HSE06 predicts that LaSeO₃F [P2₁/m, monoclinic] has a computed band gap of 5.85 eV.
CAM-B3LYP predicts that a neutral Ru vacancy in HfCrRuAl [F4̄3m, cubic] (32-site supercell) has a computed widest gap near the Fermi level of 2.902 eV, a computed gap between filled and empty levels of 2.902 eV, a net spin moment of the cell of 26 μB and a largest spin moment on one atom of 3.625 μB.
HSE06 predicts that a (112̄0)-oriented film of RhCo₃Pt (slab thickness of about 8 Å) has a work function of 4.41 eV.
HSE06 gives a CoCu₃Al₅(100) slab [I4̄m2, tetragonal] (8.0 Å thin film) a net magnetic moment of 0.13 μB/atom.
GGA-PBEsol predicts that Ca₂Pd₂Cu₄P₅ [I4/mmm, tetragonal] has a density of states within about 0.4 eV of the Fermi level of 0.290 states/eV per atom.
r2SCAN+D3(BJ) gives a neutral O vacancy (site 4 of 4) in AgSO₄ [P1̄, triclinic] (pure-element reservoirs, 36-atom supercell) (remark: doubtful: it includes the strain energy of another functional's geometry) a formation energy of 1.82 eV.
TASK gives a FePt₃(0001) slab [P6₃/mmc, hexagonal] (8.9 Å thin film) (remark: doubtful) a density of states within about 0.2 eV of the Fermi level of 0.762 states/eV per atom and a spin polarisation near the Fermi level of -18.26 %.
HSE06 gives a La₂SnO₅(100) slab [Pbam, orthorhombic] (9.8 Å thin film) a mean distance to the nearest neighbour of 2.180 Å, a distance between the film's outermost nuclei of 8.463 Å and a shortest distance between two atoms of 2.012 Å.
r²SCAN gives a Cr₃Pd₇(100) slab [C2/m, monoclinic] (13.5 Å thin film) (remark: not the ground state) a work function of 4.22 eV.
GGA-PBEsol gives LaRhGe2 [Cmcm] a density of states within about 0.2 eV of the Fermi level of 0.519 states/eV per atom.
rVV10 gives an ultrathin sheet of GdSI [Pmmn, orthorhombic] (layer count 2) a net magnetic moment of 2.33 μB/atom.
r²SCAN predicts that Ca4La2As3O2 [I4/mmm] has a formation energy of -2.15 eV/atom.
vdW-DF-cx gives vanadium substituting for Mo (6-fold site) in WMo₉Ge₆ [C2, monoclinic] (sublattice concentration 1/18) (remark: doubtful: it includes the strain energy of another functional's geometry) a substitution energy of -0.77 eV.
TPSS predicts that a neutral Si vacancy (site 2 of 9) in Sn₂Ge₅Si₉ [P1, triclinic] (pure-element reservoirs, 32-atom supercell) (remark: doubtful: it includes the strain energy of another functional's geometry) has a formation energy of 1.34 eV.
r²SCAN predicts that NbCrW₂Os₁₂ [P3m1, trigonal] has a density of 20.20 g/cm³, a mean distance to the nearest neighbour of 2.665 Å, a lattice constant a of 5.505 Å, a lattice constant c of 8.755 Å, a mean distance from Nb to its 12 nearest neighbours of 2.744 Å and a mean distance from Cr to its 12 nearest neighbours of 2.708 Å.
GGA-PBEsol gives Lu substituting for La (next to 3 As, 2 Bi and 1 Sb) in La₄As₂SbBi [P2/m, monoclinic] (sublattice concentration 1/16) a substitution energy of 0.59 eV.